Simulation summary

Within a mean-field microkinetic model on optB88-vdW//rev-vdW-DF2 (worse than guessing on published processes), thermal ALD of Mo5Si3 on Si-terminated Mo5Si3(110) from Mo(C6H6)2, then SiH2Cl2 (doses: 10 Pa for 2 s then 100 Pa for 10 s, with 5 s purges) (remark: this model missed its lab check; the model has no sink for the precursor's carbon, so any that stays limits growth; some by-products' volatility is assumed; no growth of Mo5Si3, with solid SiC favoured; that may be false, as this functional puts deposition too far uphill; the lack of growth may be false, as a ligand can't leave in the model) is found to have a net per-cycle Mo growth at 200 °C of 0.00 atoms/nm², a net per-cycle Si growth at 200 °C of 0.00 atoms/nm², a net per-cycle Mo growth at 300 °C of 0.00 atoms/nm² and a net per-cycle Si growth at 300 °C of 0.00 atoms/nm².